First-principles data

According to ωB97M-V without VV10//ωB97X-D3(BJ), gaseous SnH3(tBu) (name: (tert-butyl)trihydridotin) (remark: not checked against measurements) has an orientationally averaged static electronic polarizability of 14.0 Å³.
According to ωB97M-V without VV10//ωB97X-D3(BJ), gaseous SiCl(NH2)2 (name: diamidochlorosilicon) (remark: not checked against measurements) has an orientationally averaged static electronic polarizability of 9.45 Å³.
At the ωB97M-V without VV10//ωB97X-D3(BJ) level, gaseous SBr (name: sulfur monobromide) (remark: not checked against measurements) shows an orientationally averaged static electronic polarizability of 6.49 Å³.
According to ωB97M-V without VV10//ωB97X-D3(BJ), gaseous OBr2 (name: oxygen dibromide) (remark: not checked against measurements) has an orientationally averaged static electronic polarizability of 7.60 Å³.
At the ωB97M-V without VV10//ωB97X-D3(BJ) level, gaseous Mo(NMe2)4 (name: tetrakis(dimethylamido)molybdenum) (remark: not checked against measurements) shows an orientationally averaged static electronic polarizability of 28.5 Å³.
At the ωB97M-V without VV10//ωB97X-D3(BJ) level, gaseous In(OiPr)2 (name: diisopropoxoindium) (remark: not checked against measurements) shows an orientationally averaged static electronic polarizability of 19.8 Å³.
At the ωB97M-V without VV10//ωB97X-D3(BJ) level, gaseous As(iPr)Cl2 (name: dichloro(isopropyl)arsine) (remark: not checked against measurements) shows an orientationally averaged static electronic polarizability of 14.5 Å³.
According to ωB97M-V without VV10//ωB97X-D3(BJ), gaseous AlMe3(NHMe2) (name: (dimethylamine)trimethylaluminium) (remark: not checked against measurements) has an orientationally averaged static electronic polarizability of 15.1 Å³.
According to ωB97M-V without VV10//ωB97X-D3(BJ), gaseous HfCp(OH) (name: (cyclopentadienyl)(hydroxo)hafnium) (remark: not checked against measurements; spin-contaminated) has an orientationally averaged static electronic polarizability of 17.3 Å³.
According to ωB97M-V without VV10//ωB97X-D3(BJ), gaseous NiCp(allyl) (name: (allyl)(cyclopentadienyl)nickel) (remark: not checked against measurements) has an orientationally averaged static electronic polarizability of 17.1 Å³.
At the ωB97M-V without VV10//ωB97X-D3(BJ) level, gaseous InMe2(NHtBu) (name: (tert-butylamido)dimethylindium) (remark: not checked against measurements) shows an orientationally averaged static electronic polarizability of 18.4 Å³.
At the ωB97M-V without VV10//ωB97X-D3(BJ) level, gaseous BH3 (name: borane) (remark: not checked against measurements) shows an orientationally averaged static electronic polarizability of 2.60 Å³.
According to ωB97M-V without VV10//ωB97X-D3(BJ), gaseous AsH2(OEt) (name: ethoxyarsine) (remark: not checked against measurements) has an orientationally averaged static electronic polarizability of 9.41 Å³.
According to ωB97M-V without VV10//ωB97X-D3(BJ), gaseous Ta(O)Me3 (name: trimethyloxotantalum) (remark: not checked against measurements) has an orientationally averaged static electronic polarizability of 12.4 Å³.
According to ωB97M-V without VV10//ωB97X-D3(BJ), gaseous IrBr(CO) (name: bromo(carbonyl)iridium) (remark: not checked against measurements) has an orientationally averaged static electronic polarizability of 11.6 Å³.
According to ωB97M-V without VV10//ωB97X-D3(BJ), gaseous SnCl3(OiPr) (name: trichloro(isopropoxo)tin) (remark: not checked against measurements) has an orientationally averaged static electronic polarizability of 17.9 Å³.
At the ωB97M-V without VV10//ωB97X-D3(BJ) level, gaseous dmae (name: 2-dimethylaminoethoxyl radical) (remark: not checked against measurements) shows an orientationally averaged static electronic polarizability of 10.9 Å³.
According to ωB97M-V without VV10//ωB97X-D3(BJ), gaseous CuCl(SMe2) (name: chloro(dimethyl sulfide)copper) (remark: not checked against measurements) has an orientationally averaged static electronic polarizability of 12.7 Å³.
According to ωB97M-V without VV10//ωB97X-D3(BJ), gaseous TaMe2 (name: dimethyltantalum) (remark: not checked against measurements) has an orientationally averaged static electronic polarizability of 14.1 Å³.
At the ωB97M-V without VV10//ωB97X-D3(BJ) level, gaseous HfCpBr2 (name: dibromo(cyclopentadienyl)hafnium) (remark: not checked against measurements) shows an orientationally averaged static electronic polarizability of 19.9 Å³.
According to ωB97M-V without VV10//ωB97X-D3(BJ), gaseous SnCl2(py) (name: dichloro(pyridine)tin) (remark: not checked against measurements) has an orientationally averaged static electronic polarizability of 20.3 Å³.
At the ωB97M-V without VV10//ωB97X-D3(BJ) level, gaseous SiF2(NH3) (name: amminedifluorosilicon) (remark: not checked against measurements) shows an orientationally averaged static electronic polarizability of 6.85 Å³.
According to ωB97M-V without VV10//ωB97X-D3(BJ), gaseous Rh(Me-amd) (name: (N,N'-dimethylacetamidinato)rhodium) (remark: not checked against measurements; a ground state's spin is unsure) has an orientationally averaged static electronic polarizability of 15.4 Å³.
According to ωB97M-V without VV10//ωB97X-D3(BJ), gaseous ZnCpCl (name: chloro(cyclopentadienyl)zinc) (remark: not checked against measurements) has an orientationally averaged static electronic polarizability of 13.2 Å³.